DFT results

compound	space group	system	functional	remark	result	experiment
Pd7Ag2	-	(10-11) film, about 11 Å thick ({311} on the underlying cubic axes)	DFT-HSE06	-	density of states within about 0.2 eV of the Fermi level 0.795 states/eV per atom	-
Li2SrSnSe4	I-42m	Li(i)^0, supercell size: 32 atoms	DFT-r2SCAN	-	largest shift of a host atom 0.656 Å	-
Bi3InSe6	Cm	Si(Bi) (site 1 of 3), site fraction 1/9	r2SCAN-L	doubtful: it includes the strain energy of another functional's geometry	substitution energy 0.95 eV	-
Hg2B23P10As10Sb5	P1	small pair separation	r2SCAN+D3(BJ)	-	computed gap between filled and empty levels 0.100 eV	-
In5GaP3As3	Cm	V(As)^0 (site 2 of 3), supercell size: 36 atoms	DFT-PBEsol	doubtful	net spin moment of the cell 0.211 μB; largest spin moment on one atom 0.018 μB	-
SrAu2ZnSn	I-4m2	Cu(Zn), site fraction 1/5	optB88-vdW	-	density of states within about 0.4 eV of the Fermi level 0.448 states/eV per atom	-
Ba4In2Te3Se5	P1	-	DFT-PBEsol	-	volume 33.0 Å³/atom	-
W2Mo3Se10	Cm	sheet, 2 layers	r2SCAN-L	-	computed smallest direct gap 1.459 eV	bulk Mo0.6W0.4Se2 (alloy, P63/mmc): smallest direct gap 1.55 eV (single crystal, 300 K, A exciton transition energy, exciton binding not added, piezoreflectance)
A15 Cr3Ir	-	Ti(Ir), site fraction 1/8	optPBE-vdW	-	density of states within about 0.4 eV of the Fermi level 1.341 states/eV per atom	-
(10-10) Y4Zn3Al surface	R-3m	4.3 Å thick layer	DFT-r2SCAN	-	density of states within about 0.2 eV of the Fermi level 1.055 states/eV per atom	-
Ti3CuGa3	C2/m	V(Ga)^0 (next to 4 Ga and 7 Ti), pure-element reservoirs, 42-atom supercell	r2SCAN+SOC	doubtful: it includes the strain energy of another functional's geometry	formation energy 2.52 eV	-
Mo2IrRh	Pmm2	V(Mo)^0 (site 2 of 2), supercell size: 32 atoms	vdW-DF-C09	-	density of states within about 0.4 eV of the Fermi level 0.849 states/eV per atom	-